EAM (force field) predicts that orthorhombic CoPd₂Ni (#65) has a θD from elastic constants of 329.7 K.
DFT-PBEsol gives TiRe2 (P63/mmc) a θD from elastic constants of 297.1 K.
GFN1-xTB (tight binding) predicts that InAlP2 (Cm) has a θD from elastic constants of 338.4 K.
DFT-PBE gives Pb5SSe4 (Immm) a θD from elastic constants of 201.7 K.
rigid-ion Morse (force field) predicts that orthorhombic ordered Ba₀.₅Sr₀.₅Zr₀.₅Ti₀.₅O₃ (#25) (remark: doubtful) has a θD from elastic constants of 570.6 K.
DFT-PBE predicts that cubic Co₃Au (#221) has a θD from elastic constants of 388.4 K.
DFT-PBEsol predicts that monoclinic GaAlS₃ (#12) has a θD from elastic constants of 438.3 K.
EAM (force field) gives L10 AgPd (P4/mmm) a θD from elastic constants of 251.4 K.
DFT-PBEsol gives CsSnI2Br perovskite (P4/mmm) a θD from elastic constants of 130.7 K.
SevenNet-0 (machine-learned potential) gives orthorhombic ordered ScTa₀.₅Nb₀.₅O₄ (#71) a θD from elastic constants of 543.0 K.
MACE-MPA-0 (machine-learned potential) gives triclinic Nb₂RuWO₈ (#2) a θD from elastic constants of 476.8 K.
DFT-PBEsol predicts that tetragonal ordered GaP₀.₅Sb₀.₅ (#122) has a θD from elastic constants of 325.1 K.
MACE-MPA-0 (machine-learned potential) gives Al2InGaO6 (R3) a θD from elastic constants of 647.8 K.
DFT-PBEsol predicts that rhombohedral ScInO₃ (#148) has a θD from elastic constants of 517.5 K.
PET-OMat-S (machine-learned potential) predicts that tetragonal WPO₅ (#129) has a θD from elastic constants of 545.2 K.
DFT-PBE gives orthorhombic TaNbCTe (#44) a θD from elastic constants of 381.1 K.
PET-OMat-S (machine-learned potential) predicts that Li2Sb2Se3S (P1) has a θD from elastic constants of 198.3 K.
DFT-PBE gives SiGeN2O (P21) a θD from elastic constants of 629.4 K.
rigid-ion Morse (force field) predicts that rhombohedral CoNiZrTiO₆ (#146) has a θD from elastic constants of 537.2 K.
DFT-PBEsol predicts that orthorhombic ordered GaP₀.₅As₀.₅ (#31) has a θD from elastic constants of 374.6 K.
DFT-PBE predicts that monoclinic TiMoAl₆ (#12) has a θD from elastic constants of 639.5 K.
DFT-PBEsol gives monoclinic ordered In₀.₄Ga₀.₆As (#5) a θD from elastic constants of 280.4 K.
DFT-PBEsol gives MgIn2TiN4 (P-6m2) a θD from elastic constants of 424.1 K.
MACE-MPA-0 (machine-learned potential) predicts that triclinic ZnInAl₃ (#2) has a θD from elastic constants of 208.6 K.